{"formula": "interstitial O near the interface of amorphous HfO2 on amorphous In2O3", "case": "5.0 Å into the amorphous In2O3 from interface 2, bonded to 2 In + 1 O at charge +2, bonded to 3 In at charge -2", "xc": "HSE06", "remark": "one site in one model; a metastable level; the glass itself may hold the carrier; the defect moves or rebonds away from this site; its depth differs with its charge; this method missed its lab check", "+2/+1 trap level above the valence band edge of amorphous In2O3 [eV]": 1.96, "trap level (+2/+1) below E_C of a-In2O3 [eV]": 0.08, "+2/+1 trap level above the valence band edge of amorphous HfO2 [eV]": 2.04, "trap level (+2/+1) below E_C of a-HfO2 [eV]": 3.52}